| Formula | Space group | measured | Method | Result |
|---|---|---|---|---|
| LiAc₂USe₆ | R3 | - | r2SCAN+rVV10 shifted to the HSE06 gap | static index of refraction (electronic only) 2.61; optical dielectric constant 6.82; refractive index n (λ = 589 nm) 2.85; long-wavelength Δn 0.049; Δn(589 nm) 0.049; energy at which direct absorption first reaches 1 per micrometre 2.62 eV |
| CsK₂Sc(PO₄)₂ | P3̄m1 | - | r2SCAN shifted to the HSE06 gap | static index of refraction (electronic only) 1.65; optical dielectric constant 2.74; refractive index n (λ = 589 nm) 1.67; long-wavelength Δn 0.011; Δn(589 nm) 0.012; V-number 61 |
| C₂₈H₃₄CdN₆O₁₀ | P1̄ | - | r2SCAN+rVV10 shifted to the HSE06 gap | static index of refraction (electronic only) 1.73; optical dielectric constant 2.99; refractive index n (λ = 589 nm) 1.77; long-wavelength Δn 0.280; Δn(589 nm) 0.323; V-number 24 |
| orthorhombic Sb2Se3 | Pnma | refractive index = 4.05 (at 1550 nm, crystalline state, ellipsometry), electronic permittivity = 15.1 (Sb2S3 type, single crystal, along c, 300 K, infrared reflectivity) | r2SCAN+rVV10 shifted to the HSE06 gap | static index of refraction (electronic only) 3.89; optical dielectric constant 15.1; refractive index n (λ = 589 nm) 5.36; long-wavelength Δn 0.682; Δn(589 nm) 1.696; energy at which direct absorption first reaches 1 per micrometre 1.50 eV |
| CsK2IrH6 | Fm-3m | - | r2SCAN shifted to the HSE06 gap with spin–orbit coupling | static index of refraction (electronic only) 1.84; optical dielectric constant 3.39; refractive index n (λ = 589 nm) 1.89; V-number 25; energy at which direct absorption first reaches 1 per micrometre 4.52 eV; calculated energy difference ΔE (absorption onset minus band gap) 0.15 eV |
| Cs4AgCa3F12 | Im-3m | - | r2SCAN shifted to the HSE06 gap | static index of refraction (electronic only) 1.54; optical dielectric constant 2.38; refractive index n (λ = 589 nm) 1.58; energy at which direct absorption first reaches 1 per micrometre 2.43 eV; calculated energy difference ΔE (absorption onset minus band gap) 0.05 eV; energy at which direct absorption first reaches 10 per micrometre 5.91 eV |
| K₃PdIn₃O₈ | R3̄m | - | r2SCAN shifted to the HSE06 gap | static index of refraction (electronic only) 1.97; optical dielectric constant 3.88; refractive index n (λ = 589 nm) 2.04; long-wavelength Δn 0.164; Δn(589 nm) 0.195; V-number 19 |
| Bi₂CoTiO₆ | R3 | - | r2SCAN+U shifted to the HSE06 gap | static index of refraction (electronic only) 2.44; optical dielectric constant 5.95; refractive index n (λ = 589 nm) 2.56; long-wavelength Δn 0.101; Δn(589 nm) 0.127; V-number 16 |